Simulation summary

Compound & Symmetry & Method & Computed band gap [eV] \\
\hline
TiNbCo2Cu & Pmc21, #26 & LDA & 0.00 \\
C26H12Br4GaS14 & P21/m, #11 & HSE06+D3(BJ) & 0.00 \\